First-principles data

1. the gas-phase protolysis Mo((CH3)3CN)2Cl2 + N2H4 → Mo((CH3)3CN)2(NH2NH)Cl + HCl: ωB97X-D3(BJ) ΔSTS (298 K, 1 bar, singlet, step 1 of 2, vs. separated reactants) -191.2 J/(mol K), ΔZPVE (TS minus isolated reactants, singlet PES, step 1 of 2) 5.1 kJ/mol
2. gas-phase addition of BCl3 to Ta((CH3)3CN)(N(CH3)2)3 giving Ta(BCl2NC(CH3)3)(N(CH3)2)3Cl: ωB97X-D3(BJ) ΔSTS (298 K, 1 bar, singlet, step 2 of 2, vs. separated reactants) -212.0 J/(mol K), ΔZPVE (TS minus isolated reactants, singlet PES, step 2 of 2) 9.7 kJ/mol
3. gas-phase ligand-exchange reaction TiBr4 + In(CH3)3 → Ti(CH3)Br3 + In(CH3)2Br: ωB97X-D3(BJ) singlet-path TS entropy at 298 K and 1 bar with respect to infinitely separated reactants -187.4 J/(mol K), ZPE(TS) − ZPE(reactants), singlet path, reactants at infinite separation 5.3 kJ/mol
4. gas-phase addition MoO2(acac)2 + BCl3 → MoO(BCl2O)(acac)2Cl, acac: acetylacetonate: ωB97X-D3(BJ) ΔSTS (298 K, 1 bar, singlet, step 2 of 2, vs. separated reactants) -194.8 J/(mol K), ΔZPVE (TS minus isolated reactants, singlet PES, step 2 of 2) 4.5 kJ/mol